Simulation summary

Within MACE-MPA-0 (machine-learned potential), MgHg2ZnO4 in Pmmm is found to have a ΔE_f of -0.98 eV/atom.